Calculated properties

Calculations on MoN5Ta2 in P-1 with r2SCAN yield a theoretical density of 8.87 g/cc, a decomposition energy (negative if stable) of 79 meV per atom, an atomisation energy per atom of 6.62 eV/atom and a DOS at E_F of 0.03 per eV per atom. With r2SCAN+U, we obtain for AsF5MnSr3 in P63mc a spin-spiral stabilization energy relative to the most stable collinear configuration of 7.7 meV per magnetic atom, a turn angle per unit length of the magnetic spiral of 572 ° per nm, a spin-spiral period of 6 Å and a canting angle from collinear alignment of the spin spiral's closest spins that rotate relative to each other of 60 °. With r2SCAN+rVV10, we obtain for Bi2S4Sn3Te2 in R-3m a theoretical density of 6.32 g/cc, a decomposition energy (negative if stable) of 55 meV per atom and an atomisation energy per atom of 3.37 eV/atom. Calculations on Zr2TiN4 in I-42d with r2SCAN yield a theoretical density of 6.33 g/cc, a decomposition energy (negative if stable) of 148 meV per atom and an atomisation energy per atom of 6.66 eV/atom. With r2SCAN, we obtain for AgF7V in Imma an atomic volume of 16 A^3/atom. Calculations on MoMn2As2 in Cm with r2SCAN+rVV10 yield a formation energy per atom of -0.3 eV/atom. Calculations on Fe3WO6 in Pa-3 with r2SCAN+U yield an atomic volume of 13 A^3/atom. Calculations on CuGa2N4V in Pm with r2SCAN yield a calculated bandgap of 0.0 eV. With r2SCAN+rVV10, we obtain for BiGa3O6 in Pnma a formation energy per atom of -1.9 eV/atom. With r2SCAN+U, we obtain for LiFeGeO4 in C2221 a formation energy per atom of -1.9 eV/atom. With PBEsol, we obtain for Nb4Se6Te2Ti in P63/mmc a calculated bandgap of 0.0 eV. With r2SCAN+rVV10, we obtain for In3S6Sc in I41/amd (nonmagnetic calculation) a formation energy per atom of -1.1 eV/atom. Calculations on B3CoNi2 in Cmcm with r2SCAN yield an atomic volume of 8 A^3/atom. With r2SCAN, we obtain for Be2CO4 in I-42d an atomic volume of 7 A^3/atom. Calculations on AgF2O2Sb in C2/c with r2SCAN+U+rVV10 yield an atomic volume of 13 A^3/atom. With r2SCAN, we obtain for La5Ni2 in C2/c a magnetic moment of 0.0 μB/atom. With r2SCAN, we obtain for Li25PdTe13 in Pmmm a theoretical density of 3.61 g/cc, a decomposition energy (negative if stable) of 35 meV per atom and an atomisation energy per atom of 3.00 eV/atom. With HSE06, we obtain for CaLu2N8O24 in I-4 a magnetic moment of 0.0 μB/atom. With r2SCAN, we obtain for the (013) facet of Hf2Si in Fddd a vacuum work function of 4.2 eV. Calculations on full-Heusler Co2GeSc with r2SCAN yield a magnetic moment of 0.0 μB/atom. Calculations on Ca4F16Pd3Rh in P-1 with PBE0 yield a calculated bandgap of 3.4 eV. With r2SCAN, we obtain for Ge3Ir4 in C2/m a magnetic moment of 0.0 μB/atom. Calculations on CrIS in Pmmn with r2SCAN+rVV10 fit to orders, Monte Carlo yield a T_C (energy-mapping method) of 193 K. With r2SCAN, we obtain for O18Sr5V6 in Pc a theoretical density of 4.13 g/cc, a decomposition energy (negative if stable) of 118 meV per atom and an atomisation energy per atom of 5.93 eV/atom. Calculations on the (001) facet of Cd3Cr8GeS16 in P-4m2 with r2SCAN yield a surface energy γ of 0.7 J m-2. With r2SCAN+rVV10, we obtain for BiIrSe5Y in P-1 an atomic volume of 27 A^3/atom. With r2SCAN, we obtain for Al4Ir3Mn4 in P4/mmm a bulk modulus of 150 GPa. Calculations on RhV in Pm-3m with r2SCAN+rVV10 yield a magnetic moment of 1.0 μB/atom. With r2SCAN, we obtain for AlCHf in P-3 a formation energy per atom of -0.7 eV/atom. Calculations on Co3Fe14Y2 in R-3m with r2SCAN yield a modulus of elasticity in shear of 67 GPa and an E of 175 GPa. With HSE06, we obtain for Ag2BiIO6 in R3 a calculated bandgap of 3.1 eV. With r2SCAN+U, we obtain for Ge2NiO5 in P-1 a calculated bandgap of 2.5 eV.